{"compound": "orthorhombic PaTcGe", "space_group": "Pnma", "method": "r2SCAN", "root mean square Fermi velocity [10⁵ m/s]": 2.59}